DFT results

According to LAK on r2SCAN geometries, a Zn atom (bonded to 5 O; to 4 O without the defect; 3.09 Å from the defect) at an O vacancy with one H 2.8 Å away (charge -1; as H on metal; the missing O was bonded to 3 Ga; the metals nearest to the vacant site are Ga at 1.5 Å, Ga at 1.6 Å, Ga at 2.3 Å, Ga at 2.9 Å and Ga at 3.1 Å) in Ga-Zn-O in the amorphous phase (Ga:Zn at. ratio 5:1) (remark: such values missed their lab check; a learned potential made the glass; metals trap two of the electrons) has a C_Q(⁶⁷Zn) of 12.8 MHz.
At the LAK on r2SCAN geometries level, an O atom (bonded to 2 In and 1 Zn; 3.26 Å from the defect) at an O vacancy (charge 0; the missing O was bonded to 3 In; nearest metals In at 1.9 Å, In at 2.0 Å, In at 2.6 Å, Ga at 2.7 Å and Ga at 3.2 Å) in a-InGaZnO (In:Ga:Zn = 2:1:3) (remark: such values missed their lab check; a learned potential made the glass) shows a nuclear quadrupole coupling constant C_Q of ¹⁷O of 2.81 MHz.
According to harmonic transition-state theory on rev-vdW-DF2, dissociation of adsorbed AlH(CH3)2 into Al(CH3)2* and H* on the Al/Ni-terminated (110) surface of NiAl at a Cp precoverage of 2.4 nm⁻² (slab cell with a surface area of 1.64 nm²) (remark: this method missed its lab check on clean surfaces' barriers; the layer rearranges into a higher form than its reference, and a lower one may exist; the search may have missed a lower arrangement of the layer) has a log10 k_f(200 °C) in s⁻¹ of 12.0, a log10 k_f(300 °C) in s⁻¹ of 12.2, a log10 k_f(400 °C) in s⁻¹ of 12.4 and a log10(k_rev/s⁻¹) at 300 °C, per site at unit coverages of 12.4.
According to r2SCAN, interstitial hydrogen in amorphous indium titanium oxide (In:Ti = 5:1) (+1 charge, hydroxyl H on an O linked to Ti at 2.00, 2.13 Å and In at 2.42 Å, next O at 1.46 Å from H) (remark: a learned potential made the glass; this method's wavenumbers just missed their lab check) has a harmonic O–H bond-stretching wavenumber of 2468 cm-1, an O-H bond length of 1.026 Å and a Q_B(H) of 0.61 e.
According to RPBE ΔSCF on r2SCAN+rVV10 geometries, an O atom (bonded to W, and to 3 Mo of the surface) of intact adsorbed WOCl4 on bare Mo(110) slab (surface coverage 0.89 nm⁻²) (remark: not checked against measurements; partly dissociated, with a bond stretched by over 18%; at best metastable, as a reacted form is lower) has an O 1s binding energy shift relative to O bonded to W in gas-phase WOCl4 (work function of the adsorbate-free surface added) of -3.34 eV.
According to r2SCAN molecular dynamics, one impact of a neutral 25 eV Ar atom on hydroxylated α-Al2O3(0001), with 15.3 bridging OH per nm² (incident along the normal, aimed at a point 0.1 Å from the highest Al atom, on a line that passes 1.63 Å from H 0.8 Å above the top and 1.67 Å from H 0.8 Å above the top, slab at 0 K) (remark: not checked against measurements; one trajectory, not a mean) has a N_broken (slab bonds, final) of 0.00.
At the r2SCAN+rVV10//rev-vdW-DF2 level, HCO adsorbed on the Ir(111) surface precovered with 2.9 × 10^14 CH2CHCH2/cm² (slab cell with a surface area of 1.03 nm²) (remark: the same calculation in rev-vdW-DF2 missed its lab check on clean surfaces) shows a formation energy referenced to gas-phase CH4, H2O and H2 of 1.23 eV and a ΔΔE_ads vs. clean surface (positive = weaker binding) of 0.04 eV.
According to LAK on r2SCAN geometries, an O atom (bonded to 4 In at 2.05 to 2.23 Å) in In-Zn-O in the amorphous phase (In:Zn at. ratio 2:1) (defect-free, melt-quenched sample 5) (remark: such values missed their lab check; a learned potential made the glass) has a nuclear quadrupole coupling constant C_Q of ¹⁷O of -1.78 MHz.
At the PBEsol on rescaled r2SCAN geometries level, a free-standing 0.71 nm thick (0001) film of WC [P-6m2] (5-atomic-layer slab, W termination on both surfaces, ordered F overlayer adsorbed on the upper one at a coverage of 6.8 atoms/nm², 300 K, current ∥ [11-20]) (remark: not checked against measurements) shows a ballistic conductance per unit width of 5.62 G₀/nm, an area-normalized ballistic conductance of 0.617 ×10¹⁵ S/m², a specific ballistic conductance (G/A) divided by its bulk value of 2.03, a σ/σ_bulk (same constant τ) of 1.47 and a ballistic conductance normalized to the clean-film value in the same crystallographic direction of 0.976.
According to r2SCAN+rVV10, the band of the antisymmetric Si-O stretch of OH bonded to Si (mixed with the Si-O stretch of O bonded to Hf and Si; 2 modes per cell) at the reacting site before the step O-H* + (O)2Hf(NEtMe)2* → (O)3Hf(NEtMe)* + HNEtMe (earlier: Hf(NEtMe)4 binds at O-H and loses NEtMe as HNEtMe, then the grafted group loses NEtMe as HNEtMe to another O-H) on amorphous SiO2 with 4.1 OH per nm² (1.5 nm² cell) (remark: such values missed their lab check in r2SCAN+rVV10; one small patch, and a learned potential made the glass) has a lower end of the band's harmonic frequency range of 1019 cm-1 and a highest harmonic frequency in the band of 1028 cm-1.
According to B2GP-PLYP-D3(BJ)//ωB97X-D3(BJ), gaseous AsH(NEtMe)2 (name: bis(ethylmethylamino)arsine) (remark: not checked against measurements; the ion is at best metastable) has an EA (adiabatic) of -0.52 eV and an anion vertical electron detachment energy (VEDE) of 0.87 eV.
At the r2SCAN level, a recoiling B atom in BN (h-BN structure, bonded to 3 N, 192-atom cell, 0 K, r2SCAN+rVV10 lattice parameters, PKA direction [-0.46 -0.54 1 -0.4] in four-index notation, 46° off-bond, 1.0 Å impact parameter on the N atom 1.0 Å ahead, individual trajectory, recoil energy 24.8 eV) (remark: not checked against measurements) shows a stored energy of the relaxed damage of 13.16 eV.